Calculations on Mg3Zn2S3Se2 [R3m] with CAM-B3LYP yield a calculated band-gap energy of 5.78 eV.
Calculations on ScCo2ZnGe2 [P-3m1] with HSE06 hybrid DFT yield a calculated band-gap energy of 0.00 eV.
With HSE06 hybrid DFT, we obtain for SrCa2Ga [P4mm] a calculated band-gap energy of 0.00 eV.
Calculations on Ge3Sn3S2Se4 [P-3m1] with WC yield a calculated band-gap energy of 0.00 eV.